First-principles data

formula & space group & system & theory & DOS within ~0.4 eV of EF [states/eV per atom] \\
\hline
Ba₃Lu₂O₇ & I4/mmm, tetragonal & under 12 GPa & r2SCAN & 0.638 \\
TaV₄ & I4/m, tetragonal & - & BEEF-vdW & 1.628 \\
Ta₅TiCN₅ & P3m1, trigonal & - & rev-vdW-DF2 & 0.423 \\
CuPb₂As₃ & Cc, monoclinic & - & r2SCAN+rVV10 & 0.226 \\